Formula & Symmetry & Case & Method & Result \\
\hline
MgNi$_2$F$_6$ & P$\bar{3}$1m & T = 600 K & r2SCAN+U & intragrain lattice thermal conductivity along a for a grain size of 100 nm 4.7 W/(m K); b-axis κ$_{ph}$ within one 100 nm crystallite 4.7 W/(m K); κ$_L$ along c in a single 100 nm grain 3.8 W/(m K) \\
BaNb$_2$O$_3$(AsO$_4$)$_2$ & R$\bar{3}$m & electrons in the conduction band & r2SCAN with spin–orbit coupling & Seebeck coefficient (1e+18 cm⁻³ doping, 300 K) -520 μV/K; Seebeck coefficient (1e+19 cm⁻³ doping, 300 K) -321 μV/K; Seebeck coefficient (1e+20 cm⁻³ doping, 300 K) -127 μV/K; Seebeck coefficient (1e+21 cm⁻³ doping, 300 K) -101 μV/K \\